Simulation summary

Formula	Space group	Case	Method	Remark	Result
CaCo2O6	P-31m	+0.75% uniaxial strain along [11-20]	DFT-r2SCAN	doubtful: the cells may differ in a second way, such as a distortion that only some of them made, so their differences needn't come from the stated change	lowest Γ-point phonon frequency excluding acoustic modes (imaginary reported as negative) -323.1 cm^-1
WNb2TiP4	Pmm2	-	DFT-PBEsol	-	Debye characteristic temperature from elastic data 532.7 K
ZnPtBa2	Amm2	-	DFT-HSE06	-	polycrystalline shear wave velocity 1.234 km/s; Debye characteristic temperature from elastic data 124.6 K
TiRuCoGa	F-43m	at 4 GPa	BEEF-vdW	-	lowest Γ-point phonon frequency excluding acoustic modes (imaginary reported as negative) 227.1 cm^-1
ordered Sr0.5Ca0.5SbO2Cl	Amm2	-	DFT-HSE06	-	mass density 4.619 g/cm^3; mean distance to the closest neighbouring atom 2.358 angstrom; lattice constant a 5.401 angstrom; unit cell dimension b 5.588 angstrom; unit cell dimension c 12.06 angstrom; average distance from the Ca site to its 4 nearest neighbors 2.383 angstrom
CuAuCo	P3m1	+2% biaxial strain in the (11-20) plane	r²SCAN+rVV10	-	magnetization M 0.6 μ_B/atom
half-Heusler RuTaSb	-	+1.2% uniaxial strain along [001]	DD-RSH-CAM	-	theoretical smallest valence-to-conduction band gap at the same k-point 2.248 eV
Zr6Al2GaC3	C2/m	-2% biaxial strain in the (001) plane	DFT-PBEsol	-	theoretical VBM–CBM gap 0.0 eV
K2LiBi	Cmcm	-	WC	-	E_form -0.4 eV per atom
BiSbSeTe2	P2/m	+1.5% uniaxial strain along [010]	HSE12	-	theoretical VBM–CBM gap 0.6 eV
Zn3Ni2Rh	P4/mmm	-	DFT-r2SCAN	-	lattice constant a 2.925 angstrom; unit cell dimension c 8.521 angstrom; mass density 9.482 g/cm^3; mean distance to the closest neighbouring atom 2.495 angstrom
CoKO2	P4/nmm	+1% biaxial strain in the (001) plane	B3LYP	not the ground state	largest atomic spin magnetic moment 2.868 μ_B; elastic strain energy 1.616 meV per atom; half-trace of the in-plane stress tensor (compression negative) 1.717 GPa